Simulation summary

compound  case  theory  remark  result
SnSe2/CuInP2Se6 heterostructure (monolayer on polar monolayer)  √3×√3 on 1×1 cells, rotated by 30°, the polar layer strained to fit, as the polar layer's dipole switches from away from SnSe2 to toward it  r2SCAN+rVV10  not checked against measurements  change in areal energy density -1.20 meV/Å^2; change in electrostatic potential difference (top vacuum minus bottom vacuum) 0.679 V; change in ΔEC (EC of SnSe2 minus EC of the polar layer) -0.264 eV; change in the average electrostatic potential at the SnSe2 atoms relative to that at the polar-layer atoms 0.318 V
monolayer ZrSe2 on a polar monolayer of α-In2Se3-type In2S3  1×1 on 1×1 cells, the polar layer strained to fit, as the polar layer's dipole switches from away from ZrSe2 to toward it  optB86b-vdW  not checked against measurements; rough, as the gap is nearly or fully closed  change in areal energy density 0.79 meV/Å^2; VBO change (ZrSe2 edge minus polar-layer edge) -1.418 eV; change in the average electrostatic potential at the ZrSe2 atoms relative to that at the polar-layer atoms 1.372 V
WS2/CuInP2Se6 heterostructure (monolayer on polar monolayer)  2×2/1×1 stack, matching strain applied to the polar layer, its polarization P switched away → toward WS2  r2SCAN+rVV10  not checked against measurements  change in areal energy density -1.51 meV/Å^2; change in electrostatic potential difference (top vacuum minus bottom vacuum) 0.746 V; VBO change (WS2 edge minus polar-layer edge) -0.355 eV; change in ΔEC (EC of WS2 minus EC of the polar layer) -0.400 eV; change in the average electrostatic potential at the WS2 atoms relative to that at the polar-layer atoms 0.364 V
BN/CuInP2Se6 heterostructure (monolayer on polar monolayer)  √7×√7 on 1×1 cells, rotated by 19°, the polar layer strained to fit, as the polar layer's dipole switches from away from BN to toward it  r2SCAN+rVV10  not checked against measurements  change in areal energy density -1.08 meV/Å^2; change in electrostatic potential difference (top vacuum minus bottom vacuum) 0.767 V; VBO change (BN edge minus polar-layer edge) -0.354 eV; change in the average electrostatic potential at the BN atoms relative to that at the polar-layer atoms 0.396 V
monolayer HfSe2 on a polar monolayer of CuInP2Se6  √3×√3 on 1×1 cells, rotated by 30°, the polar layer strained to fit, as the polar layer's dipole switches from away from HfSe2 to toward it  rev-vdW-DF2  not checked against measurements  change in areal energy density -0.50 meV/Å^2; change in electrostatic potential difference (top vacuum minus bottom vacuum) 0.578 V; change in ΔEC (EC of HfSe2 minus EC of the polar layer) -0.298 eV; change in the average electrostatic potential at the HfSe2 atoms relative to that at the polar-layer atoms 0.266 V
vertical heterostructure of one HfSe2 monolayer on one polar α-In2Se3-type In2S3 monolayer  1×1/1×1 stack, matching strain applied to the polar layer, its polarization P switched away → toward HfSe2  r2SCAN+rVV10  not checked against measurements  change in areal energy density 0.58 meV/Å^2; VBO change (HfSe2 edge minus polar-layer edge) -1.656 eV; change in ΔEC (EC of HfSe2 minus EC of the polar layer) -1.521 eV; change in the average electrostatic potential at the HfSe2 atoms relative to that at the polar-layer atoms 1.620 V
Bi2Se3 monolayer on a polar α-In2Se3 monolayer  1×1/1×1 stack, matching strain applied to the polar layer, its polarization P switched away → toward Bi2Se3  HSE06-D3(BJ) on r2SCAN+rVV10 geometries  not checked against measurements  change in areal energy density 1.63 meV/Å^2
vertical heterostructure of one WS2 monolayer on one polar α-In2Se3-type Al2Se3 monolayer  2×2 on √3×√3 cells, rotated by 30°, the polar layer strained to fit, as the polar layer's dipole switches from away from WS2 to toward it  optB86b-vdW  not checked against measurements  change in areal energy density 0.29 meV/Å^2; change in electrostatic potential difference (top vacuum minus bottom vacuum) 3.578 V; change in the average electrostatic potential at the WS2 atoms relative to that at the polar-layer atoms 1.769 V
HfS2/CuInP2S6 heterostructure (monolayer on polar monolayer)  √3×√3 on 1×1 cells, rotated by 30°, the polar layer strained to fit, as the polar layer's dipole switches from away from HfS2 to toward it  optB86b-vdW  not checked against measurements  change in areal energy density -1.60 meV/Å^2; change in electrostatic potential difference (top vacuum minus bottom vacuum) 0.905 V; VBO change (HfS2 edge minus polar-layer edge) -0.438 eV; change in ΔEC (EC of HfS2 minus EC of the polar layer) -0.505 eV; change in the average electrostatic potential at the HfS2 atoms relative to that at the polar-layer atoms 0.488 V
monolayer GaS on a polar monolayer of α-In2Se3-type Ga2S3  1×1 on 1×1 cells, the polar layer strained to fit, as the polar layer's dipole switches from away from GaS to toward it  optB86b-vdW  not checked against measurements  change in areal energy density 0.57 meV/Å^2; change in electrostatic potential difference (top vacuum minus bottom vacuum) 2.822 V; change in the average electrostatic potential at the GaS atoms relative to that at the polar-layer atoms 1.389 V
monolayer MoS2 on a polar monolayer of α-In2Se3-type Al2Se3  2×2 on √3×√3 cells, rotated by 30°, the polar layer strained to fit, as the polar layer's dipole switches from away from MoS2 to toward it  HSE06-D3(BJ) on r2SCAN+rVV10 geometries  not checked against measurements  change in areal energy density 0.53 meV/Å^2; change in electrostatic potential difference (top vacuum minus bottom vacuum) 4.013 V
monolayer WS2 on a polar monolayer of CuBiP2S6  2×2 on 1×1 cells, the polar layer strained to fit, as the polar layer's dipole switches from away from WS2 to toward it  HSE06-D3(BJ) on r2SCAN+rVV10 geometries  not checked against measurements; probably too large, from the D3 term  change in areal energy density -3.46 meV/Å^2